DFT results

compound & symmetry & system & theory & remark & Ga 2p core-level shift relative to the perfect crystal [eV] \\
\hline
GaInO4Zn & P2/m & Ga-site vacancy, Ga and Zn ordered in rows, charge -3, atom: Ga with 5 O at 1.86 to 2.02 Å, 3.0 Å from the defect & HSE06 ΔSCF on r2SCAN geometries & such values missed their lab check, which had only other elements & -1.46 \\